[DFT (r2SCAN)] rhombohedral Tl3In3WO12 [#146], neutral O monovacancy: total magnetic moment change ΔM upon vacancy formation = 0.00 μB
[hybrid DFT (HSE06)] trigonal SiOSe3 [#144]: computed smallest direct band-gap energy Eg,dir = 2.88 eV
[DFT-LDA] BaAg2Au3 [P6/mmm]: mean atomic volume = 20.6 Å³/atom
[DFT (r2SCAN)] triclinic Cu6PtO8 [#2]: formation energy per atom = -0.69 eV per atom
[DFT (r2SCAN)] orthorhombic BaV2O6 [#60]: ρ = 4.14 g/cm^3, energy of cohesion = 5.94 eV per atom
[HSE06+D3] monoclinic Cs2AgCuTeS [#10]: computed smallest direct band-gap energy Eg,dir = 1.80 eV, computed Eg^SOC = 1.60 eV, ρ = 5.97 g/cm^3, energy relative to competing phases = 85 meV per atom
[DFT (r2SCAN)] rhombohedral LiCaGaAsS [#166], neutral S monovacancy, S-rich: formation energy = 5.27 eV
[DFT (r2SCAN)] trigonal Sc2Hf5NbN8 [#164]: mean atomic volume = 11.4 Å³/atom